## cyclo[CCHCHCHCH] adsorbed on Rh(111)
rev-vdW-DF2 results
shortest bond from adsorbate C to surface Rh: 2.06 Å
longest C-C bond length within the adsorbate: 1.48 Å
C-H bond length within the adsorbate: 1.09 Å